1. tetragonal Al3P2As (space group #115), under 3 GPa pressure: HSE06 calculated direct band gap 2.062 eV